Calculations on KLi2As (Pmmn) with HSE06 hybrid DFT yield a mean atomic volume of 23.3 Å³ per atom. With r2SCAN meta-GGA, we obtain for KMg4SbBi2 (P4/mmm) (+2.4% strain applied along the [001] axis) a total energy per atom referenced to zero strain of 1.881 meV per atom and an axial stress under uniaxial loading (tensile positive) of 0.779 GPa. Calculations on Ga2NSb (Pmc21) (+1.2% strain applied along the [100] axis) with optPBE-vdW yield a mean atomic volume of 19.8 Å³ per atom. With MS-B86bl, we obtain for MnCo5Pd2 (I4/mmm) a magnetic moment per atom of 1.68 μ_B/atom. Calculations on Li2LaYSe4 (P2/m) with r2SCAN meta-GGA yield a lowest optical phonon frequency at Γ (imaginary shown as negative) of 46.01 1/cm, an average high-frequency dielectric constant of 5.991 and a static refractive index n(0) averaged over directions of 2.448. Calculations on alpha′-Ag3In (Pm-3m) (-0.5% uniaxial strain along [111]) with AM05 (remark: doubtful: the k-mesh, or the interpolation on it, may be too coarse) yield a total energy per atom referenced to zero strain of 0.055 meV per atom and an axial stress under uniaxial loading (tensile positive) of -0.297 GPa. Calculations on Ba2SrY4O9 (R3) with r2SCAN meta-GGA yield an average electron effective mass of 0.49 m₀. With WC, we obtain for CdYAuGa (F-43m) (remark: without LO-TO splitting) a highest optical phonon frequency at Γ of 175 1/cm.